- the reaction AlH2Cl* → AlHCl* + H* on Al/Cu-terminated η2-CuAl(001) (axes b < c < a): optB88-vdW//rev-vdW-DF2 (remark: this method puts whole depositions too far uphill) reaction energy (each species adsorbed separately) 0.11 eV
- dissociation of adsorbed Si2H6 into 2 SiH3* on Si-terminated NiSi2(111) precovered with 1.7 PF3 nm⁻², simulation cell of 1.15 nm² in the surface plane: r2SCAN+rVV10//rev-vdW-DF2 (remark: not checked against measurements; an adsorbed state may be short-lived) reaction energy (each species adsorbed separately) -1.31 eV
- reaction HfH(NH2)CpCl2* → Hf(NH2)CpCl2* + H* on Hf/N-terminated HfN(100): optB88-vdW//rev-vdW-DF2 (remark: this method puts whole depositions too far uphill) reaction energy (each species adsorbed separately) 0.26 eV
- *CH3C(CH2)OH → *CH3C(CH)OH + *H over Pt(111): rev-vdW-DF2 (remark: not checked against measurements) reaction energy (each species adsorbed separately) -0.04 eV
- reaction Al(CH3CH(CH2)CH3)(iPr-amd)* → Al(CH3CH(CH2)CH3)* + iPr-amd* on Al-terminated Ni2Al3(10-11), iPr-amd: N,N'-diisopropylacetamidinate: RPBE//rev-vdW-DF2 (remark: this method puts whole depositions too far uphill) reaction energy (each species adsorbed separately) -0.84 eV
- amorphous InGaZnO4, reaction Zn-O + H2 → Zn-H + H-O of one molecule with one Zn-O bond, mean over 3 typical bonds: r2SCAN on r2SCAN+rVV10 geometries (remark: the same calculation in r2SCAN+rVV10 missed its lab check on reaction energies; a learned potential made the glass; the search is unsure in glasses with a metal; reducing the cations instead may be far more favourable) reaction energy (from the free gas and the empty glass, negative if favourable) 1.33 eV
- the reaction SiI2N(C(CH3)(NCH(CH3)2))(CH(CH3)2)* → iPr-amd* + SiI2* on Co/Si-terminated CoSi2(110), iPr-amd: N,N'-diisopropylacetamidinate: optB88-vdW//rev-vdW-DF2 (remark: not checked against measurements; an adsorbate has partly split) reaction energy (each species adsorbed separately) -0.31 eV
- reaction H2* → 2 H* on Si-terminated PtSi(011) (axes b < a < c) precovered with 15.8 Si per nm², simulation cell of 1.58 nm² in the surface plane: RPBE//rev-vdW-DF2 (remark: not checked against measurements; the surface itself rearranges; the layer rearranges into a lower form than its reference; an adsorbed state may be short-lived; the search may have missed a lower arrangement of the layer) reaction energy (each species adsorbed separately) -0.97 eV